First-principles data

| Crystal | Symmetry | Functional | Remark | Heat of formation [eV atom⁻¹] |
|---|---|---|---|---|
| TiMo3S6Te2 | P3m1 | r²SCAN+D3(BJ) | - | -0.92 |
| RbLi2VO4 | I-42m | MS2 | - | -2.31 |
| SrTeSO6 | R3 | LDA | - | -1.65 |
| ordered Sc0.2In0.6Al0.2N | R3m | LDA | doubtful: it includes the strain energy of another functional's geometry | -0.79 |
| IrSiTe | P21/c | LDA | doubtful: it includes the strain energy of another functional's geometry | -0.48 |
| ordered CaS0.8Se0.2 | I4/mmm | PET-OMAD-S (machine-learned potential) | - | -2.18 |
| SrAgGa2Sn | Imm2 | r²SCAN | - | -0.39 |
| Ti4C2AsSe | P-6m2 | HSE | doubtful: it includes the strain energy of another functional's geometry | -1.14 |